With r2SCAN meta-GGA, we obtain for the (31-3) surface plane of Pd5Sb3 [C2/c] a surface energy of 0.65 J/m2.
With r2SCAN meta-GGA, we obtain for the (011) surface plane of LuTi2N2 [Immm] a surface energy of 2.21 J/m2.